monoclinic Pb6S5Te [P2/m], bismuth-on-tellurium substitution, 1 of 4 replaced
functional: WC
remark: doubtful: it includes the strain energy of another functional's geometry
substitutional energy: 1.55 eV

hexagonal niobium(IV) selenide [P6_3/mmc], ruthenium-on-niobium substitution (site 2 of 2), 1 of 16 replaced
functional: rev-vdW-DF2
remark: doubtful: it includes the strain energy of another functional's geometry
substitutional energy: 1.10 eV

tetragonal In2Rh [P4/mmm], cobalt-on-rhodium substitution, 1 of 8 replaced
functional: r²SCAN+rVV10
substitutional energy: 1.40 eV

orthorhombic PdZrSi [Pnma], tin-on-palladium substitution, 1 of 8 replaced
functional: PET-OMat-S (machine-learned potential)
substitutional energy: 2.30 eV

tetragonal VNb7 [I4/mmm], chromium-on-vanadium substitution, 1 of 4 replaced
functional: BEEF-vdW
substitutional energy: 0.18 eV

V7Ni [I4/mmm], Co substituting for Ni, 1 in 4
functional: MACE-MPA-0 (machine-learned potential)
substitutional energy: -0.19 eV

B20 cobalt monosilicide, niobium-on-silicon substitution, 1 of 16 replaced
functional: AM05
remark: doubtful: it includes the strain energy of another functional's geometry
substitutional energy: 1.95 eV

tetragonal Nb5Se4 [I4/m], zirconium-on-niobium substitution (12-fold site), 1 of 15 replaced
functional: DFT (PBEsol)
substitutional energy: -0.34 eV